Compound	Case	Method	Remark	Result
gas-phase dissociation InMe(OMe)⁺ → InMe + OCH3⁺ (rearranged)	-	ωB97M-V//ωB97X-D3(BJ)	not checked against measurements	dissociation energy at 0 K 2.40 eV
reduced-density amorphous InGaZnO₄ (ρ = 5.24 g cm⁻³)	O atom (neighbours Ga at 1.89 Å (which has 4 O), Ga at 1.96 Å (4 O), Ga at 2.01 Å (4 O); 1.77 Å from the defect) at an O vacancy (charge +2; the missing O was bonded to 2 Ga and 1 Zn; nearest metals Ga at 1.8 Å, Ga at 2.0 Å, Zn at 2.3 Å, Zn at 3.0 Å and Zn at 3.7 Å)	r2SCAN with a full core hole	such values missed their lab check; a learned potential made the glass; includes a lasting rearrangement of the glass	O K-edge XAS onset shift vs. the same atom in the defect-free structure 0.19 eV; O K-edge absorption centroid shift relative to the same atom without the defect -0.27 eV
gas-phase reaction Zr(NHEt)(NMe2)3 → Zr(NH2)(NMe2)3 + C2H4	-	CCSD(T)//PBE0-D3(BJ)	not checked against measurements	heat of reaction at 298 K (ΔH, negative if exothermic) 64.3 kJ mol⁻¹
Cd-doped InAs (F-43m, 2.8×10²⁰ cm⁻³, 1.56% of In sites substituted)	periodically arranged neutral impurities, cell dimensions from r2SCAN+rVV10 for the undoped crystal, no spin-orbit interaction	LAK on r2SCAN geometries	not checked against measurements	dopant scattering strength for holes 0.17 eV from the band edge at scattering vector 0.45 Å⁻¹, as rms matrix element times cell volume 52 eV Å³